formula, system, method, remark, "Zn 1s binding energy shift without final-state effects, relative to the Zn average in the defect-free film [eV]", defect-induced initial-state shift in the Zn 1s binding energy of the same atom [eV]
amorphous InGaZnO4 with a low mass density of 5.24 g cm⁻³, "Zn atom (bonded to 4 O; 3.06 Å from the defect) at an O vacancy holding one H (charge -1; as H on metal; the missing O was bonded to 2 Ga and 1 Zn; nearest metals Ga at 1.8 Å, Ga at 1.9 Å, Zn at 2.4 Å, Zn at 3.1 Å and Zn at 3.3 Å)", DFT (r2SCAN), "not checked against measurements; a learned potential made the glass; metals trap two of the electrons, and in HSE06 such forms are almost never as stable as charge +1; without the cell's charged background, about 0.2 eV higher per unit of positive charge; with the core hole its sign may differ", -0.02, 0.24